Q: What does r2SCAN-D4//ωB97X-D3(BJ) give for the gas-phase reaction SiH(CH₃)₂(OH) + H₂O → SiH(CH₃)(OH)₂ + CH₄ (remark: the same calculation in ωB97M-V missed its lab check on activation energies)?
A: The activation enthalpy at 298 K relative to the separated reactants on the singlet surface is 145.1 kJ mol⁻¹.

Task: estimate the ωB97M-V//ωB97X-D3(BJ) result for the gas-phase reaction MoOCl₄ + PH₃ → MoO(PH₂)Cl₃ + HCl (remark: this method missed its lab check on activation energies).
Answer: activation enthalpy at 298 K relative to the separated reactants on the singlet surface 58.0 kJ mol⁻¹

Task: estimate the PBE0-D3(BJ)//ωB97X-D3(BJ) result for the gas-phase protolysis Pt(MeCp)(CH3)I2 + HI → Pt(MeCp)I3 + CH4 (remark: the same calculation in ωB97M-V missed its lab check on activation energies).
Answer: activation enthalpy at 298 K relative to the separated reactants on the singlet surface 116.5 kJ mol⁻¹

Q: What does CCSD(T)//ωB97X-D3(BJ) give for the gas-phase abstraction Zn(C2H5)2 + NH2 → Zn(C2H4)(C2H5) + NH3 (remark: the same calculation in ωB97M-V missed its lab check on activation energies; its basis overbinds saddles with such heavy atoms, so the barrier is probably too low)?
A: The ΔH‡ (298 K, doublet path, vs. separated reactants) is -20.2 kJ mol⁻¹.

Q: What does PW6B95-D3(BJ)//ωB97X-D3(BJ) give for the gas-phase reaction BBr₃ + PH₃ → BBr₂PH₂ + HBr (remark: the same calculation in ωB97M-V missed its lab check on activation energies)?
A: The activation enthalpy at 298 K relative to the separated reactants on the singlet surface is 101.2 kJ mol⁻¹.

Q: What does r2SCAN-D4//ωB97X-D3(BJ) give for the gas-phase reaction MoCp2 + B(OH)(OSiH3)2 → MoH(OB(OSiH3)2)Cp2 (second reactant: a molecular model of boron's hydroxyl; surface modeled: silica) (remark: not checked against measurements)?
A: The activation enthalpy at 298 K relative to the separated reactants on the singlet surface is 20.4 kJ mol⁻¹.

Task: estimate the PBE0-D3(BJ)//ωB97X-D3(BJ) result for the vapor-phase conversion of IrCl₃ to Ir(N(CH₃)₂)Cl₂ by protonolysis with HN(CH₃)₂ (byproduct HCl) (remark: the same calculation in ωB97M-V missed its lab check on activation energies; strong spin-orbit coupling is left out).
Answer: activation enthalpy at 298 K relative to the separated reactants on the singlet surface -0.6 kJ mol⁻¹

Task: estimate the ωB97M-V//ωB97X-D3(BJ) result for the gas-phase protolysis SnCl3I + HI → SnCl2I2 + HCl (remark: this method missed its lab check on activation energies).
Answer: activation enthalpy at 298 K relative to the separated reactants on the singlet surface 79.6 kJ mol⁻¹